Simulation summary

With r2SCAN+rVV10, we obtain for MnO(H2AsO4)(OH) in P21 a cell volume per atom of 9.5 Å³/atom.
Calculations on orthorhombic Y3Ru6Sn5 in Immm, no. 71 with r2SCAN yield a cell volume per atom of 20.1 Å³/atom.